## orthorhombic ScZr2NiCu2Al3 (Amm2, #38)
DFT (r2SCAN) results
mean Bader basin volume (Sc): 11.2 Å³
mean Bader basin volume (Zr): 15.2 Å³
mean Bader basin volume (Ni): 24.7 Å³
mean Bader basin volume (Cu): 22.9 Å³
mean Bader basin volume (Al): 11.5 Å³

## rhombohedral CrZr3Se8 (R-3m, #166)
r2SCAN+rVV10 results
mean Bader basin volume (Cr): 10.8 Å³
mean Bader basin volume (Zr): 13.1 Å³
mean Bader basin volume (Se): 31.1 Å³

## hexagonal BaLa3S4 (P63/mmc, #194)
r2SCAN+rVV10 results
mean Bader basin volume (Ba): 27.7 Å³
mean Bader basin volume (La): 22.7 Å³
mean Bader basin volume (S): 29.5 Å³

## tetragonal BaIr2GaP (I4mm, #107)
DFT (r2SCAN) results
mean Bader basin volume (Ba): 25.9 Å³
mean Bader basin volume (Ir): 20.8 Å³
mean Bader basin volume (Ga): 18.6 Å³
mean Bader basin volume (P): 17.7 Å³

## BaMgAu4Ga2 (R-3m)
DFT (r2SCAN) results
mean Bader basin volume (Ba): 27.2 Å³
mean Bader basin volume (Mg): 5.3 Å³
mean Bader basin volume (Au): 26.2 Å³
mean Bader basin volume (Ga): 16.6 Å³

## Ca2AuTe (Cmcm)
r2SCAN+rVV10 results
mean Bader basin volume (Ca): 14.8 Å³
mean Bader basin volume (Au): 37.6 Å³
mean Bader basin volume (Te): 47.4 Å³

## Pd2Au5Ga (Pbam)
DFT (r2SCAN) results
mean Bader basin volume (Pd): 15.9 Å³
mean Bader basin volume (Au): 17.8 Å³
mean Bader basin volume (Ga): 12.0 Å³

## hexagonal MgRh6SiP3 (P-6m2, #187)
DFT (r2SCAN) results
mean Bader basin volume (Mg): 5.8 Å³
mean Bader basin volume (Rh): 15.5 Å³
mean Bader basin volume (Si): 9.6 Å³
mean Bader basin volume (P): 14.3 Å³

## orthorhombic V3Pd13 (Amm2, #38)
DFT (r2SCAN) results
mean Bader basin volume (V): 10.2 Å³
mean Bader basin volume (Pd): 15.7 Å³

## hexagonal Zr2Zn2InAl (P-6m2, #187)
DFT (r2SCAN) results
mean Bader basin volume (Zr): 16.7 Å³
mean Bader basin volume (Zn): 19.1 Å³
mean Bader basin volume (In): 22.7 Å³
mean Bader basin volume (Al): 16.6 Å³

## La2RhPd3In2 (P3m1)
DFT (r2SCAN) results
mean Bader basin volume (La): 21.8 Å³
mean Bader basin volume (Rh): 22.5 Å³
mean Bader basin volume (Pd): 22.1 Å³
mean Bader basin volume (In): 21.1 Å³

## ScRu5Ga6 (Immm)
DFT (r2SCAN) results
mean Bader basin volume (Sc): 10.1 Å³
mean Bader basin volume (Ru): 17.4 Å³
mean Bader basin volume (Ga): 12.1 Å³

## orthorhombic BaSr2PbS4 (Imma, #74)
r2SCAN+rVV10 results
mean Bader basin volume (Ba): 26.1 Å³
mean Bader basin volume (Sr): 19.1 Å³
mean Bader basin volume (Pb): 26.2 Å³
mean Bader basin volume (S): 34.1 Å³

## monoclinic Ni3AlSi (C2/m, #12)
DFT (r2SCAN) results
mean Bader basin volume (Ni): 13.0 Å³
mean Bader basin volume (Al): 5.2 Å³
mean Bader basin volume (Si): 11.1 Å³

## triclinic CoIrSe6 (P-1, #2)
DFT (r2SCAN) results
mean Bader basin volume (Co): 10.6 Å³
mean Bader basin volume (Ir): 17.8 Å³
mean Bader basin volume (Se): 21.6 Å³

## orthorhombic Na2PtO3 (Fddd, #70)
DFT (r2SCAN) results
mean Bader basin volume (Na): 7.4 Å³
mean Bader basin volume (Pt): 13.2 Å³
mean Bader basin volume (O): 12.9 Å³

## Tl2TmF5 (Immm)
DFT (r2SCAN) results
mean Bader basin volume (Tl): 30.6 Å³
mean Bader basin volume (Tm): 12.2 Å³
mean Bader basin volume (F): 16.7 Å³

## Y6CuZn5 (Cmmm)
DFT (r2SCAN) results
mean Bader basin volume (Y): 17.4 Å³
mean Bader basin volume (Cu): 26.7 Å³
mean Bader basin volume (Zn): 27.4 Å³

## tetragonal Nb2NiSn (P4/mmm, #123)
DFT (r2SCAN) results
mean Bader basin volume (Nb): 15.8 Å³
mean Bader basin volume (Ni): 15.1 Å³
mean Bader basin volume (Sn): 20.1 Å³

## tetragonal Y2Ni3ZnGa4 (P-4m2, #115)
DFT (r2SCAN) results
mean Bader basin volume (Y): 15.5 Å³
mean Bader basin volume (Ni): 16.6 Å³
mean Bader basin volume (Zn): 15.8 Å³
mean Bader basin volume (Ga): 17.0 Å³

## orthorhombic CuPO3 (Pbcm, #57)
r2SCAN+rVV10 results
mean Bader basin volume (Cu): 16.7 Å³
mean Bader basin volume (P): 2.8 Å³
mean Bader basin volume (O): 14.6 Å³

## Zr2IrPd (P21/m)
DFT (r2SCAN) results
mean Bader basin volume (Zr): 13.8 Å³
mean Bader basin volume (Ir): 25.3 Å³
mean Bader basin volume (Pd): 21.9 Å³

## rhombohedral CsBiBe2Cl8 (R-3, #148)
r2SCAN+rVV10 results
mean Bader basin volume (Cs): 35.9 Å³
mean Bader basin volume (Bi): 20.3 Å³
mean Bader basin volume (Be): 1.8 Å³
mean Bader basin volume (Cl): 30.9 Å³

## Sr3Au2P4 (C2/m)
DFT (r2SCAN) results
mean Bader basin volume (Sr): 18.5 Å³
mean Bader basin volume (Au): 26.4 Å³
mean Bader basin volume (P): 23.8 Å³